First-principles data

Compound & Space group & Case & Method & Remark & Result \\
\hline
Be$_{2}$Si$_{2}$AsP$_{3}$ & C2 & - & r2SCAN & - & wavenumber ν̃ of the most intense IR line 560 cm-1; infrared intensity I$_{IR}$ of the strongest IR-active phonon 615 km/mol; sum of infrared (IR) band intensities 2386 km/mol; highest LO frequency of the IR-active modes 606 cm-1 \\
ordered BeSnAs$_{0.5}$P$_{1.5}$ & C2 & - & r2SCAN & without LO-TO splitting & maximum zone-center phonon frequency (no LO-TO splitting) 562 cm-1 \\
RbNaO & P4/nmm & at 300 K & r2SCAN & - & lattice thermal conductivity 2.0 W/(m K); isotopically pure κ$_{ph}$ 2.0 W/(m K); lattice thermal conductivity κ$_{L}$ for 100 nm grains 1.8 W/(m K); thermal diffusivity due to phonons 0.92 mm²/s; C$_{V}$ 2.16 MJ/(m³ K); heat-capacity-weighted phonon–phonon linewidth in per cent of frequency 4.7 \\
Ca$_{2}$BiSbO$_{6}$ & R3 & hole-type charge carriers & HSE06 with spin–orbit coupling & - & Seebeck coefficient S at T = 600 K and doping concentration 1e+18 cm⁻³ 757 uV/K; Seebeck coefficient S at T = 600 K and doping concentration 1e+19 cm⁻³ 559 uV/K; Seebeck coefficient S at T = 600 K and doping concentration 1e+20 cm⁻³ 361 uV/K; Seebeck coefficient S at T = 600 K and doping concentration 1e+21 cm⁻³ 163 uV/K \\